According to ωB97X-D3(BJ), gaseous Mo((CH3)3CN)2(N(CH3)2)(CH3O) has a dipole moment of 1.95 D.

At the rev-vdW-DF2 level, the band of the Hf-O stretch of OH bonded to Hf (mixed with the bend of OH bonded to Hf; the 2nd highest in wavenumber of 3 such; one mode per cell) at the reacting site before the step Hf-O-H* + TiCl4 → Hf-O-TiCl3* + HCl (earlier: HfCl4 binds at O-H and loses Cl as HCl, then H2O replaces the grafted group's Cl with OH, releasing HCl (three times)) on α-cristobalite SiO2(101) with 4.9 single silanols per nm² (1.6 nm² cell) shows a mean length of the stretching bonds of 1.998 Å.